We ran HSE06 on Zr₂C (space group P-3m1) and found that its average DOS within approximately ±0.2 eV of the Fermi level is 0.415 states/eV per atom and its average band velocity magnitude at E_F is 4.302 10⁵ m/s.
When Ni₃Zn (space group P4/mmm) is calculated with HSE06, the average DOS within approximately ±0.2 eV of the Fermi level is 0.319 states/eV per atom, the DOS spin polarization near E_F is -31.75 % and the maximum spin magnetic moment on a single atom is 1.115 μB.
When MnRu₄Ga₃ (space group R-3m) is calculated with HSE06 (remark: not the ground state), the average DOS within approximately ±0.2 eV of the Fermi level is 0.567 states/eV per atom, the DOS spin polarization near E_F is 59.51 % and the maximum spin magnetic moment on a single atom is 3.832 μB.
When TaCrC (space group P3m1) (-0.75% biaxial strain in the (11-20) plane) is calculated with r²SCAN, the average DOS within approximately ±0.2 eV of the Fermi level is 0.419 states/eV per atom, the average band velocity magnitude at E_F is 4.063 10⁵ m/s, the ΔE vs. the undeformed cell is 2.351 meV/atom and the half-trace of the in-plane stress tensor (compression negative) is -4.308 GPa.
When FeCo2Sb (space group I4/mmm) (-1.5% biaxial strain in the (001) plane) is calculated with PBEsol, the average DOS within approximately ±0.2 eV of the Fermi level is 1.118 states/eV per atom, the average band velocity magnitude at E_F is 2.374 10⁵ m/s, the DOS spin polarization near E_F is -43.10 %, the maximum spin magnetic moment on a single atom is 2.635 μB, the ΔE vs. the undeformed cell is 3.087 meV/atom and the half-trace of the in-plane stress tensor (compression negative) is -1.849 GPa.
When YZn₆Sb (space group P4/mmm) (at the lattice parameters of YPd₆Sb) is calculated with HSE06, the average DOS within approximately ±0.2 eV of the Fermi level is 0.391 states/eV per atom.
We ran r²SCAN on VAu₃ (space group Pm-3m) (remark: doubtful) and found that its average DOS within approximately ±0.2 eV of the Fermi level is 0.755 states/eV per atom, its DOS spin polarization near E_F is 44.09 % and its maximum spin magnetic moment on a single atom is 2.863 μB.
We ran PBEsol on Pd7In (space group I4/mmm) (+3% uniaxial strain along [100], other dimensions held) and found that its average DOS within approximately ±0.2 eV of the Fermi level is 1.319 states/eV per atom, its ΔE vs. the undeformed cell is 8.949 meV/atom and its applied uniaxial stress (σ > 0 for tension) is 6.067 GPa.
We ran OFR2 on Ti₂TaMo₃ (space group Cmmm) (-1% axial strain in the [100] direction) and found that its average DOS within approximately ±0.2 eV of the Fermi level is 1.504 states/eV per atom, its ΔE vs. the undeformed cell is 0.466 meV/atom and its applied uniaxial stress (σ > 0 for tension) is -0.822 GPa.
When LaCuAl₃ (space group I4mm) is calculated with mBEEF, the average DOS within approximately ±0.2 eV of the Fermi level is 0.261 states/eV per atom.
When ordered Hf₀.₅Zr₀.₅Rh₂ (space group F-43m) is calculated with WC, the average DOS within approximately ±0.2 eV of the Fermi level is 1.038 states/eV per atom.
When Zr5CN4 (space group P-6m2) (on the lattice of Nb5CN4) is calculated with HSE06, the average DOS within approximately ±0.2 eV of the Fermi level is 0.356 states/eV per atom.
When GeNb₃C₃Sn (space group Pmm2) is calculated with LDA, the average DOS within approximately ±0.2 eV of the Fermi level is 0.509 states/eV per atom.
We ran LDA on MgGePAs (space group R3m) and found that its average DOS within approximately ±0.2 eV of the Fermi level is 0.126 states/eV per atom.
We ran HSE06 on TiVGe (space group I4/mmm) and found that its average DOS within approximately ±0.2 eV of the Fermi level is 0.417 states/eV per atom.
When ScAu4 (space group I4/m) (+2.4% uniaxial strain along [110], other dimensions held) is calculated with WC, the average DOS within approximately ±0.2 eV of the Fermi level is 0.291 states/eV per atom.